{"compound": "stannic sulfide", "space_group": "Fd-3m, No. 227", "system": "strained +2.4% in shear between [001] and [110]", "measured": "unstrained SnS2 (CdI2 type, P-3m1): smallest direct gap 2.88 eV (single crystal, forbidden direct transitions, optical absorption)", "method": "DFT-HSE06", "calculated minimum direct band gap [eV]": 2.202, "directionally averaged hole effective mass (harmonic mean) [mₑ]": 0.813, "E_strained − E_unstrained [meV/atom]": 1.585, "shear stress component [GPa]": 0.910}